Simulation summary

compound	space group	system	theory	Sb isomer shift δ (vs. InSb) [mm/s]	antimony nuclear quadrupole coupling e²Qq [mm/s]	V_zz at the Sb nucleus [×10²¹ V/m²]	asymmetry parameter of the electric field gradient at Sb
LaNiPdSbAs	P4/nmm	antimony-121 Mössbauer spectra	DFT (r2SCAN)	1.82	-1.32	3.00	0.00
Pd4Au3Sb2	C2/m	antimony-121 Mössbauer spectra	DFT (r2SCAN)	-0.71	-5.45	12.4	0.01